Sn5C3 (P-43m)
functional: LDA
density of states within about 0.2 eV of the Fermi level: 0.241 states/eV per atom

CoPtAl2 (P4/mmm), +2% biaxial strain in the (001) plane
functional: r²SCAN
density of states within about 0.2 eV of the Fermi level: 0.283 states/eV per atom
mean Fermi velocity: 8.059 10⁵ m/s
spin polarisation near the Fermi level: 25.64 %
largest spin moment on one atom: 1.011 μB

TiBi (Fm-3m), on the lattice of ScBi
functional: PBEsol
density of states within about 0.2 eV of the Fermi level: 1.610 states/eV per atom
mean Fermi velocity: 1.999 10⁵ m/s
spin polarisation near the Fermi level: 64.12 %
largest spin moment on one atom: 0.639 μB

TiW (Cmmm), +2% biaxial strain in the (010) plane
functional: r²SCAN
density of states within about 0.2 eV of the Fermi level: 1.377 states/eV per atom
mean Fermi velocity: 4.033 10⁵ m/s
energy relative to the unstrained cell: 10.88 meV/atom
mean in-plane stress, positive in tension: 5.229 GPa

MgAg2 (Cmcm), at 8 GPa
functional: PBEsol
density of states within about 0.2 eV of the Fermi level: 0.304 states/eV per atom

YAu3 (Pm-3m)
functional: r²SCAN
density of states within about 0.2 eV of the Fermi level: 0.463 states/eV per atom
mean Fermi velocity: 7.741 10⁵ m/s

CsCl-type tin antimonide
functional: SCAN
density of states within about 0.2 eV of the Fermi level: 0.562 states/eV per atom
energy relative to the P6/mmm structure: 110.4 meV/atom

Nb4CN3 (Cmmm), +2.25% shear strain between [001] and [010]
functional: r²SCAN
density of states within about 0.2 eV of the Fermi level: 0.372 states/eV per atom
energy relative to the unstrained cell: 2.206 meV/atom
shear stress: 2.955 GPa

Y6PbSn (P4/mmm)
functional: LDA
density of states within about 0.2 eV of the Fermi level: 1.351 states/eV per atom

Ni2MnFe (P4/mmm)
functional: PBE
density of states within about 0.2 eV of the Fermi level: 0.756 states/eV per atom
mean Fermi velocity: 3.437 10⁵ m/s
spin polarisation near the Fermi level: -41.63 %
largest spin moment on one atom: 3.380 μB

FeRhPdNi (Pmmm)
functional: MS2
density of states within about 0.2 eV of the Fermi level: 0.501 states/eV per atom
mean Fermi velocity: 4.608 10⁵ m/s
spin polarisation near the Fermi level: -13.28 %
largest spin moment on one atom: 3.232 μB

HfZr3C4 (C2/m)
functional: RPBE
density of states within about 0.2 eV of the Fermi level: 0.147 states/eV per atom